[DFT (PBEsol)] La2RuIrP2O2 (space group P-4m2, tetragonal), neutral N at an interstitial site, vs. pure elements, 32 atoms/cell: defect formation energy = 0.4 eV
[DFT (r2SCAN)] Ta6FeAlGa (space group P-6): density = 13.80 g/cm³, mean distance to the nearest neighbour = 2.612 Å, lattice constant a = 7.254 Å, lattice constant c = 3.269 Å, mean distance from Al to its 9 nearest neighbours = 2.754 Å, mean distance from Ga to its 9 nearest neighbours = 2.740 Å
[HISS] ordered Ga0.25Al0.75P0.5As0.5 (space group P3m1, trigonal): calculated band gap = 2.3 eV
[hybrid DFT (HSE06)] ordered InP0.5As0.25Sb0.25 (space group P3m1, trigonal), Ge substituting for In (next to 3 P and 1 Sb), sublattice concentration 1/16: calculated gap between filled and empty levels = 0.000 eV